First-principles data

* rhombohedral Pd3Au3Ag3In5Sn (space group R3): PET-OMat-S (machine-learned potential) (remark: doubtful: the cell and its end members may not have kept one structure) formation energy referenced to the P3m1 phases of PdAuAgSn2 and PdAuAgIn2 -5.619 meV atom⁻¹